Simulation summary

Task: estimate the PBE+D3(BJ) result for SbNbCl8 in C2/m.
Answer: mean distance from the Cl site to its first shell of neighbours 2.443 Å

Q: What does SevenNet-0 (machine-learned potential) give for monoclinic Ag5CuSn2 in Pm, No. 6?
A: The volume is 19 Å³ per atom.